crystal  space group  theory  remark  relative energy E_rel (reference: Cm structure) [meV per atom]
magnesium zinc oxide (MgZnO2)  P3m1  rigid-ion Morse (force field)  -  0.48
wurtzite SiC  -  MEAM (force field)  -  -285.2
SiGe  P6_3/mmc  DFT (r2SCAN)  doubtful: it includes the strain energy of another functional's geometry  460.2